DFT results

Calculations on CdZnSSe (P3m1, No. 156) with PBEsol yield a length of lattice vector a of 4.040 angstrom, a cell parameter along the c axis of 6.637 angstrom, a density ρ of 5.112 g cm⁻³, a mean distance to the closest neighbouring atom of 2.400 angstrom and a shortest interatomic distance d_min of 2.317 angstrom.

Calculations on the point defect C_N in willemite-II Si3N4 (substitution level 1/16) with PBEsol yield a length of lattice vector a of 6.483 angstrom, a mean distance between the dopant and its 3 nearest neighbours of 1.823 angstrom and a ΔV_atom/V_atom of 1.180 %.

Calculations on the point defect Pb_Al (site 1 of 2) in dhcp Al ((0001)-oriented, in-plane biaxial strain of +2%, 1 of 36 sites doped) with PBEsol yield a length of lattice vector a of 2.893 angstrom, a cell parameter along the c axis of 9.398 angstrom, a mean distance between the dopant and its 12 nearest neighbours of 2.986 angstrom and a ΔV_atom/V_atom of 2.115 %.

With PBE, we obtain for the point defect B_Ga (site 1 of 2) in GaAlN2 (Cm, No. 8) (substitution level 1/8) a length of lattice vector a of 11.52 angstrom, a cell length b of 3.138 angstrom, a cell parameter along the c axis of 5.425 angstrom, a mean distance between the dopant and its 4 nearest neighbours of 1.693 angstrom and a ΔV_atom/V_atom of -3.552 %.

Calculations on Zr2CSi (Pmc21) with r2SCAN yield a length of lattice vector a of 3.416 angstrom, a cell length b of 5.066 angstrom and a cell parameter along the c axis of 6.780 angstrom.

Calculations on TaNbO5 (Pm) with PBE yield a length of lattice vector a of 3.867 angstrom, a cell length b of 3.881 angstrom and a cell parameter along the c axis of 6.840 angstrom.

With PBE, we obtain for the point defect Bi_Sn (next to 3 Si and 1 Sn) in Sn2Ge3Si3 (P1, No. 1) (substitution level 1/8) a length of lattice vector a of 4.178 angstrom, a cell length b of 7.216 angstrom, a cell parameter along the c axis of 7.226 angstrom, a mean distance between the dopant and its 4 nearest neighbours of 2.756 angstrom and a ΔV_atom/V_atom of 1.346 %.

With r2SCAN, we obtain for ZrNbN2 (P-6m2, No. 187) a length of lattice vector a of 3.062 angstrom, a cell parameter along the c axis of 5.565 angstrom, a density ρ of 7.797 g cm⁻³, a mean distance to the closest neighbouring atom of 2.232 angstrom and a mean Zr–neighbor distance (6 nearest neighbors) of 2.286 angstrom.

With PBEsol, we obtain for In substituting for Zn (next to 4 Se) in MgZn3S2Se2 (P3m1) (1 in 12) a length of lattice vector a of 3.949 angstrom, a cell parameter along the c axis of 13.14 angstrom, a mean distance between the dopant and its 4 nearest neighbours of 2.673 angstrom and a ΔV_atom/V_atom of 2.523 %.

Calculations on a sheet of BiBr3 with PBEsol yield a length of lattice vector a of 7.213 angstrom, a mean distance to the closest neighbouring atom of 2.868 angstrom, a geometric thickness (center to center of the outermost atoms) of 3.332 angstrom and a mean Bi–neighbor distance (6 nearest neighbors) of 2.868 angstrom.

Calculations on the point defect Bi_W in NbWSe4 (P-6m2, No. 187) (substitution level 1/4) with r²SCAN+D3(BJ) yield a length of lattice vector a of 3.490 angstrom, a cell parameter along the c axis of 12.78 angstrom, a mean distance between the dopant and its 6 nearest neighbours of 2.769 angstrom and a ΔV_atom/V_atom of 5.591 %.

Calculations on the point defect As_C in Si3C (P-1, No. 2) (substitution level 1/8) with r2SCAN yield a length of lattice vector a of 3.523 angstrom, a cell length b of 6.093 angstrom, a cell parameter along the c axis of 6.202 angstrom, a ⟨dNN⟩ at the dopant site of 2.042 angstrom and a ΔV_atom/V_atom of 4.364 %.

With r2SCAN, we obtain for In3GaAlAs5 (Cm) a length of lattice vector a of 7.268 angstrom, a cell length b of 4.196 angstrom and a cell parameter along the c axis of 17.34 angstrom.

With PBE, we obtain for the point defect As_O (site 1 of 2) in Li2TaNbO6 (R3, No. 146) (substitution level 1/24) a length of lattice vector a of 5.364 angstrom, a cell parameter along the c axis of 15.57 angstrom, a mean distance between the dopant and its 4 nearest neighbours of 2.649 angstrom and a ΔV_atom/V_atom of 7.801 %.

With r2SCAN, we obtain for the point defect Sb_Ge in Pb2GeSn (R3m, No. 160) (25% Sb-doped) a length of lattice vector a of 4.703 angstrom, a cell parameter along the c axis of 22.89 angstrom, a mean distance between the dopant and its 4 nearest neighbours of 2.987 angstrom and a ΔV_atom/V_atom of 3.479 %.

With r2SCAN, we obtain for Al5P2As3 (R3m) a length of lattice vector a of 3.956 angstrom and a cell parameter along the c axis of 48.45 angstrom.